Computed values

## MnRhZn2 (P4/mmm)
r²SCAN-L results
density of electronic states g(E) within roughly 0.4 eV on either side of the Fermi level: 0.532 states/eV per atom
spin polarization near EF: -43.48 %
maximum local spin moment: 3.702 μ_B

## Zn4Au6NbTa (P4/mmm, #123), 2 + 2 superlattice
MACE-MPA-0 (machine-learned potential) results
enthalpy of formation: -0.17 eV per atom